Compound; Space group; Case; Method; Remark; Surface energy σ [J/m^2]; measured
BaSrO2; P4/mmm; (110) surface, 10.7 Å film; PBE; doubtful: it includes the strain energy of another functional's geometry; 0.30; -
Au2CuSn3 (11-20); R-3c; 11.1 Å film; PBEsol; -; 0.78; -
RuRh; C2; (100) surface, 12.6 Å film; LDA; doubtful: it includes the strain energy of another functional's geometry; 3.37; -
Mo; Im-3m; (001) surface, 6.3 Å film; PBEsol; doubtful: it includes the strain energy of another functional's geometry; 3.55; Mo (bcc, Im-3m): mean surface energy 2.2 J/m²
MnSb; P63/mmc; (11-20) surface, 8.0 Å film; SevenNet-0 (machine-learned potential); -; 0.88; -
VMnB2 (010); Amm2; 9.0 Å film; PBE; doubtful: it includes the strain energy of another functional's geometry; 3.97; -
HfRe2 (10-10); P63/mmc; 4.5 Å film; optB88-vdW; doubtful: it includes the strain energy of another functional's geometry; 3.19; -
vacancy-ordered double perovskite Cs2SnCl6; Fm-3m; (111) surface, 11.9 Å film; PET-OMAD-S (machine-learned potential); -; 0.05; -
TiNbRu2 (110); Fm-3m; 8.7 Å film; LDA; doubtful: it includes the strain energy of another functional's geometry; 2.65; -
rock-salt HfC; Fm-3m; (001) surface, 7.0 Å film; SevenNet-0 (machine-learned potential); -; 1.80; HfC (phase not stated): mean surface energy 1.825 J/m² (1773 K, multiphase equilibrium)
TaMo2; Cmcm; (001) surface, 11.2 Å film; MACE-MPA-0 (machine-learned potential); -; 2.87; -
TiNiSi2 (100); Pmn21; 3.8 Å film; PBE; doubtful: it includes the strain energy of another functional's geometry; 1.42; -
AgCuSn; I4/mmm; (001) surface, 6.4 Å film; PBE; -; 0.38; -
BaRu2P2 (101); I4/mmm; 3.8 Å film; PBE; doubtful: it includes the strain energy of another functional's geometry; 1.35; -
chalcopyrite AgInSe2 (110); I-42d; 4.4 Å film; PBEsol+D3(BJ); doubtful: it includes the strain energy of another functional's geometry; 0.50; -
Sr2AgO4 (001); I4/mmm; 18.7 Å film; PBE; doubtful; 0.68; -